DFT results

gallium nitride (GaN), vacant gallium site, charge -1, spin 1, about Cs symmetry, nucleus: Ga with 4 N at 1.86 to 1.97 Å, 3.87 Å from the atom with the most spin by PBEsol on HSE06 geometries (remark: the isotropic part lacks core polarization) => ⁶⁹Ga isotropic hyperfine coupling -14.8 MHz, dipolar hyperfine coupling T(⁶⁹Ga) (A∥ = A_iso + 2T) 0.01 MHz
InGaZnO4 (P2/m), Pt on Ga's site, Ga and Zn ordered in rows, charge 0, spin 1/2, about Cs symmetry, nucleus: Ga with 5 O at 1.88 to 2.14 Å, 5.46 Å from the atom with the most spin by HSE (remark: the isotropic part lacks core polarization) => ⁶⁹Ga isotropic hyperfine coupling 7.54 MHz, dipolar hyperfine coupling T(⁶⁹Ga) (A∥ = A_iso + 2T) 0.44 MHz
beta-Ga2O3 (C2/m), N on O's site next to N on O's site, charge +1, spin 1/2, on the O site with 3 Ga at a mean 1.87 Å and the O site with 3 Ga at a mean 1.87 Å, about C2h symmetry, nucleus: Ga with 6 O at 1.93 to 2.08 Å, 3.74 Å from the atom with the most spin, mean of 4 alike by HSE (remark: this charge is never the stable one; the isotropic part lacks core polarization) => ⁶⁹Ga isotropic hyperfine coupling -4.37 MHz, dipolar hyperfine coupling T(⁶⁹Ga) (A∥ = A_iso + 2T) 0.38 MHz